Calculated properties

| Compound | Space group | Theory | Remark | Formation energy from the elements [eV per atom] |
|---|---|---|---|---|
| TiIrMgAl | F-43m, #216 | DFT (PBEsol) | - | -0.65 |
| Sc2YN3 | P-3m1, #164 | DFT (r2SCAN) | - | -2.10 |
| LaNiAl | C2/m, #12 | MACE-MPA-0 (machine-learned potential) | - | -0.53 |
| ScGe2SbS5 | Cm, #8 | MS2 | doubtful: it includes the strain energy of another functional's geometry | -0.73 |
| KInSi | P-6m2 | GAM | - | 0.18 |
| HfV2Si6 | C222, #21 | DFT (PBEsol) | - | -0.55 |
| SrPAs | Cmcm, #63 | optB86b-vdW | doubtful: it includes the strain energy of another functional's geometry | -0.63 |
| Si2CGe | R3m | PBEsol+D3(BJ) | doubtful: it includes the strain energy of another functional's geometry | 0.29 |
| BaSr2CaSe4 | Cmmm | DFT (PBEsol) | - | -2.05 |
| CuInGeO4 | I-4, #82 | DFT (r2SCAN) | - | -1.35 |
| Ca2Ir2GaSi | P4mm | DFT-LDA | - | -0.79 |
| AgCuZnGeTe4 | I-4, #82 | DFT (r2SCAN) | - | -0.21 |
| LiCd2GaO4 | I-42m, #121 | DFT (PBEsol) | - | -1.51 |
| TaMoCo2 | Cmmm, #65 | DFT (r2SCAN) | - | 0.10 |
| PbGe4Si | P3m1, #156 | MS2 | - | 0.20 |
| Hf4C3N | P4/mmm | PET-MAD-S 1.6 (machine-learned potential) | - | -1.37 |